DFT results

the (112) BiCa$_2$Ba$_2$SbS surface (space group I4mm) (a half layer of S termination above Bi, from the bulk band edges) was studied in HSE06, where its E$_{vac}$ − E$_{CBM}$ equals 3.21 eV.